tetragonal Cu2InAlTe4 (100) [I-4] (film thickness 6.1 Å) was studied in HISS+SOC, where its calculated band-gap energy equals 1.6 eV.
hexagonal Ti4GaC2As (11-20) [P-6m2] (film thickness 6.2 Å) was studied in hybrid DFT (HSE06), where its calculated band-gap energy equals 0.0 eV.